Task: estimate the HSE result for V_O with 2 added F near the a-HfO2/a-InGaZn4O7 interface (1.8 Å into the a-HfO2 from interface 1) (remark: one site in one model; shallow levels aren't counted).
Answer: charge state stable throughout the band gap of amorphous InGaZn4O7 0.00 e